Computed values

dried amorphous SiO2, with strained, exposed Si and 1.4 free OH per nm², C atom (bonded to 2 H and 2 C) of intact adsorbed (2,4-dimethylpentadienyl)(ethylcyclopentadienyl)ruthenium, coverage 0.69 per nm² by HSE06 ΔSCF on r²SCAN+rVV10 geometries (remark: its lab check passed, but had no case like this; one small patch, and a learned potential made the glass; the surface is metastable, as it has a lower form) => core-level C 1s binding energy (from the vacuum level of the adsorbate-free surface, calibrated to one measured line) 292.31 eV